First-principles data

| crystal | symmetry | theory | imaginary part of the interband dielectric function at 0.5 eV | imaginary part of the interband dielectric function at 0.75 eV | imaginary part of the interband dielectric function at 1 eV | imaginary part of the interband dielectric function at 1.25 eV | imaginary part of the interband dielectric function at 1.5 eV | imaginary part of the interband dielectric function at 2 eV |
|---|---|---|---|---|---|---|---|---|
| tetragonal Au$_{2}$ZnSiTe$_{4}$ | I$\bar{4}$2m | r²SCAN+rVV10 | 3.4 | 4.3 | 6.9 | 6.9 | 6.9 | 6.1 |